r2SCAN on HSE06 geometries run on wurtzite gallium(III) nitride, Cd_Ga–Li_i center, charge +1, spin 1/2, about Cs symmetry, nucleus: N with 4 Ga at 1.94 to 1.95 Å, 2.98 Å from the atom with the most spin, mean of 2 alike (remark: in a test radical the isotropic part was over 25% off the all-electron value) finished: isotropic part of the nitrogen-14 hyperfine tensor = 3.39 MHz, axial part b of the ¹⁴N hyperfine interaction (A∥ = a_iso + 2b) = 2.87 MHz
GGA-PBEsol run on H diffusion in bulk fcc Au (remark: the same calculation in r2SCAN missed its lab check) finished: overall diffusion activation energy (migration plus any defect formation) = 0.12 eV
r2SCAN meta-GGA run on alpha-quartz silicon dioxide, C_O–V_O center, total magnetic moment 1 μB for q = +3 and 0 μB for q = +2, metastable configuration at q = +2 (remark: one charge is never the lowest (negative U); a lower electronic state was found; the pair isn't bound at some charges; an unsure charge correction; such energies were too low in their lab check) finished: vertical transition energy for radiative electron capture, initial charge state +3 = 3.05 eV, Franck-Condon photoionization energy for hole release from charge +3 = 3.55 eV
LAK on r2SCAN geometries run on amorphous mixed oxide of indium, gallium and zinc in the atomic proportions 1:3:6, In atom (neighbours O at 2.10, 2.10, 2.11, 2.28 and 2.32 Å; nearest metal Zn at 3.11 Å; 4.26 Å from the defect) at an O vacancy holding one H (charge 0; as H on metal; the missing O was bonded to 1 In, 2 Ga and 1 Zn; nearest metals Zn at 1.7 Å, Ga at 1.9 Å, Ga at 2.3 Å, In at 2.7 Å and Ga at 3.2 Å) (remark: not checked against measurements; a learned potential made the glass; it may ionize in a larger cell; the isotropic part lacks core polarization; this form is never the stable one in HSE06) finished: isotropic ¹¹⁵In HFCC = 273 MHz, ¹¹⁵In A-tensor principal value (smallest by absolute value) = 270 MHz, principal hyperfine parameter Aii of ¹¹⁵In (second largest in magnitude) = 270 MHz, ¹¹⁵In hyperfine coupling tensor principal component (largest in magnitude) = 281 MHz
RPBE on rescaled rev-vdW-DF2 geometries run on Nb in place of one Cu atom 4.1 Å below the Cu(111) surface (remark: the same calculation in rev-vdW-DF2 missed its lab check on pure metals) finished: ΔE_sub (Nb from Nb(s), Cu to Cu(s)) = 1.17 eV
HSE06 hybrid DFT run on tetragonal BaTiO3 in P4mm, Ir on Ti's site (remark: the perfect host is probably unstable at 0 K; a charge may not be stable) finished: ZPL (e⁻ capture at q = +1) = 1.69 eV, Franck–Condon shift for electron capture at charge +1 = 0.90 eV, avg. phonon energy (e⁻ capture at q = +1) = 79 meV, lower bound on the HR factor for electron capture at charge +1 = 11.3, classical nonradiative multiphonon (NMP) barrier for electron capture in charge state +1 = 0.18 eV, PL band maximum ħω_max for radiative capture of a CBM electron in charge state +1 = 0.80 eV
r2SCAN meta-GGA run on α-Ga2O3 (R-3c) containing 2.6×10²¹ cm⁻³ substitutional Zr on Ga sites (6.25% site fraction), neutral dopants arranged periodically, cell fixed to the undoped r2SCAN cell (remark: the same calculation in HSE06 missed its lab check) finished: spin-orbit-induced relative change in m*_opt of the undoped host at equivalent rigid-band electron doping = 0.0 %
r2SCAN meta-GGA run on ZrO2:V,N (antipolar Pbca, V = 12.5% of cations, N = 6.25% of anions), stress-free, Zr28V4O60N4 SQS supercell, one configuration (remark: not checked against measurements) finished: min(apc, bpc, cpc) = 5.005 Å, intermediate axis length of the pseudocubic unit cell = 5.075 Å, longest pseudocubic lattice parameter = 5.228 Å